crystal	case	functional	remark	Si-H bond distance [Å]	length of the Si–Si bond [Å]	smallest r(Si–O) to the adsorbed species [Å]	longest surface–adsorbate Si–O bond [Å]
Si(100)-(2×1) with the dangling bond of every dimer atom saturated by one H	surface Si atom (bonded to H and Si, and to 2 O of the adsorbate; 1.2 Å above the adsorbate-free surface's top heavy atom) beside reacted RuO4 (split into O2Ru (on Si) and 2 × O (on Si)), θ = 0.85 nm⁻²	r²SCAN+rVV10	other products may be lower	1.49	2.42	1.63	1.69